{"compound": "Al", "space_group": "Fm3̄m", "system": "W impurity", "method": "PBEsol on r2SCAN geometries", "remark": "the same calculation in r2SCAN missed its lab check on differences between solutes", "equilibrium vacancy-mechanism diffusion activation energy Q, measured from its lowest-energy site [eV]": 3.15}